compound  space group  theory  remark  formation enthalpy [eV/atom]
MgSe2  C2/m, #12  RPA@r2SCAN  doubtful: it includes the strain energy of another functional's geometry  -0.91
ordered TiS0.5Se1.5  P-3m1, #164  rVV10  -  -1.17
Nb2Ru  P-3m1, #164  RPA@r2SCAN  -  -0.26
Ag5InF8  C2/m  PET-MAD-S 1.6 (machine-learned potential)  -  -1.61
NbSnSSe3  P3m1, #156  rVV10  doubtful: it relaxed to a cell whose proportions differ from the given one's by over 8%  -0.56
RbCsCaH4  I4mm, #107  r2SCAN+D3(BJ)  -  -0.47
Hf2InN  R3m, #160  MACE-MPA-0 (machine-learned potential)  -  -1.04
Zr4RhGa  I422, #97  HSE06 hybrid DFT  -  -0.57
GeHf2Te3  P-3m1, #164  optB88-vdW  -  -0.25
Pd2AgAs  Fm-3m, #225  HSE06 hybrid DFT  -  -0.27
TiGeO4  I-4m2, #119  r2SCAN meta-GGA  -  -2.52
defect chalcopyrite cadmium thiogallate  I-4, #82  DFT (PBEsol)  -  -0.71
WRh2  Cmcm, #63  r2SCAN meta-GGA  -  -0.25
Pd2AgZn  P4/mmm, #123  DFT (PBEsol)  -  -0.35
Ti2TaRh  P4/mmm, #123  DFT (PBEsol)  -  -0.44
YZn2Si  Amm2, #38  r2SCAN+SOC  -  -0.42
AuSeCl  P-1, #2  optPBE-vdW  -  -0.28
Rb2CaZnF6  Fm-3m, #225  SevenNet-l3i5+D3(BJ) (machine-learned potential)  -  -3.11
CsNa2BiF6  R3, #146  DFT (PBEsol)  -  -2.63
PdPt3Ag  C2/c, #15  PET-OMat-S (machine-learned potential)  -  0.00
Mg2Rh6C  Fm-3m  DFT-LDA  -  -0.27
Hf2SnPbO8  C2, #5  SOGGA  doubtful: it includes the strain energy of another functional's geometry  -2.41
ordered Ba1.5Sr0.5SiS4  C2, #5  PET-OMat-S (machine-learned potential)  -  -1.58
Nb2CSi  Pmm2, #25  DFT (PBEsol)  -  -0.21
Hf2PdPt5  I4/mmm  r2SCAN meta-GGA  -  -1.12
K3H2Cl  P-3m1, #164  PBEsol+D3(BJ)-ATM  -  -0.88
MgZn2S3  P-4m2, #115  DFT-LDA  doubtful: it includes the strain energy of another functional's geometry  -1.08
LaYW2N6  Amm2  PET-OMAD-S (machine-learned potential)  -  -0.96
NiB2  Pmmn, #59  DFT-LDA  doubtful: it includes the strain energy of another functional's geometry  -0.01
ordered Mg0.5Hg0.5Te  P3m1, #156  LDA+SOC  -  -0.49
AuAsO4  C2/c, #15  WC  doubtful: it relaxed to a cell whose proportions differ from the given one's by over 8%  -0.68
Ba2MgSe3  Immm, #71  DFT (PBEsol)  -  -1.68